First-principles data

TaMo₄ (I4/mmm) / r2SCAN meta-GGA / density ρ: 11.67 g/cc / E_compound − E_competing phases: -2 meV/atom / atomisation energy per atom: 6.21 eV atom⁻¹ / DOS(E_F): 0.37 per eV per atom
YAl4N5 (P63mc), (11-20) surface / r2SCAN meta-GGA / surface energy per unit area: 1.5 J/m²
(1 0 0)-oriented CsB₂C₄N surface (Amm2) / r2SCAN+rVV10 (remark: may be polar) / surface energy per unit area: 0.7 J/m²
CsTa₂₀Te₃Se₅ (Cm) / r2SCAN+rVV10 / density ρ: 11.09 g/cc / E_compound − E_competing phases: 35 meV/atom / atomisation energy per atom: 6.83 eV atom⁻¹ / DOS(E_F): 0.54 per eV per atom